Simulation summary

Calculations on the reaction H* + H* → H2(g) (recombinative desorption) at the two atoms of one dimer (Si-H and Si-H) on otherwise clean Si(001)-2×1 under −1.5% in-plane strain (surface supercell of 2.29 nm²) with RPBE//r²SCAN+rVV10 (remark: not checked against measurements) yield an E_rxn to fully separated products of 1.63 eV, a ΔE(ads. products), pre-desorption reaction energy of 1.65 eV and a desorption energy of the gas-phase product of -0.02 eV.

With optB88-vdW//r²SCAN+rVV10, we obtain for the reaction RuO4 → RuO3* + O* at a full inhibitor layer of benzotriazole (bound by benzotriazole → C6H4N3* + ½ H2; 5.0 per nm²), less one molecule per cell, on TiN(100) (clean surface) (supercell area of 1.78 nm²) (remark: not checked against measurements) a reaction energy from the separated reactants to the adsorbed products of -4.11 eV.

Calculations on HCl(ads) + O(ads) → OH(ads) + Cl(ads) on Si-terminated tetragonal WSi2(112) with RPBE//rev-vdW-DF2 (remark: not checked against measurements; the surface itself rearranges) yield a surface reaction energy ΔE, each adsorbate in its own cell of -1.90 eV.

Calculations on MeC(NMe)2* + CH3CH2OH* → MeC(NMe)(NHMe)* + CH3CH2O* on Cu(111) (HMe-amd: N,N'-dimethylacetamidine, Me-amd: N,N'-dimethylacetamidinate) with r²SCAN+rVV10//rev-vdW-DF2 (remark: not checked against measurements) yield a surface reaction energy ΔE, each adsorbate in its own cell of -0.16 eV.

Calculations on the reaction Al(N(CH3)2)(Me-amd)* → Al(Me-amd)* + N(CH3)2* on Al-terminated RuAl(100) (Me-amd: N,N'-dimethylacetamidinate) with r²SCAN+rVV10//rev-vdW-DF2 (remark: this method puts whole depositions too far uphill) yield a surface reaction energy ΔE, each adsorbate in its own cell of 0.84 eV.

Calculations on the surface reaction HCOOH* + O* ⟶ HCOO* + OH* on the Mo(110) slab with r²SCAN+rVV10//rev-vdW-DF2 (remark: not checked against measurements) yield a surface reaction energy ΔE, each adsorbate in its own cell of -0.07 eV.

Calculations on the reaction HfI4 → HfI3* + I* at a full inhibitor layer of trimethoxy(propyl)silane (bound by Si(nPr)(OMe)3 → SiC5H13O2* + CH2O* + ½ H2; 2.0 per nm²) on bare W(110) (1.48 nm² cell) with r²SCAN+rVV10 (remark: not checked against measurements; the inhibitors move aside, over an unknown barrier) yield a reaction energy from the separated reactants to the adsorbed products of -1.26 eV.

Calculations on the reaction Cl* + H* → HCl(g) (recombinative desorption) at neighbouring atoms of two dimers in one row (Si-Cl and Si-H) on otherwise clean Si(001)-2×1 with one P atom at the other end of the first atom's dimer (surface supercell of 2.36 nm²) with HSE06-D3(BJ)//r²SCAN+rVV10 (remark: not checked against measurements) yield an E_rxn to fully separated products of 2.95 eV.

Calculations on the surface reaction cyclo[CH(SiI2)CHCHCHCH](ads) → cyclo[CH(SiI)CHCHCHCH](ads) + I(ads) on IrSi(011) (Si termination, b < a < c setting) with optB88-vdW//rev-vdW-DF2 (remark: not checked against measurements) yield a surface reaction energy ΔE, each adsorbate in its own cell of -0.01 eV.

With optB88-vdW//rev-vdW-DF2, we obtain for the elementary step RuH(PF2)2(PF3)* + * → Ru(PF2)2(PF3)* + H* on Ru(0001) (remark: this method puts whole depositions too far uphill; a ligand is bound by another atom than usual) a surface reaction energy ΔE, each adsorbate in its own cell of -0.16 eV.

Calculations on the reaction Ge (adatom) + Al (top layer) → Ge (top layer) + Al (adatom) (an adatom's exchange into the top layer) on clean (10-10) surface of AlN (surface supercell of 1.23 nm²) with r²SCAN+rVV10 (remark: not checked against measurements) yield an energy of the products relative to the reactants of 1.31 eV.

With RPBE//rev-vdW-DF2, we obtain for the reaction Mo((CH3)3CN)2(N(CH3)2)(NH)* → Mo((CH3)3CN)2(NH)* + N(CH3)2* on Mo/N-terminated β-Mo2N(001) (remark: this method puts whole depositions too far uphill; the program warned about an electronic state) a surface reaction energy ΔE, each adsorbate in its own cell of -0.03 eV.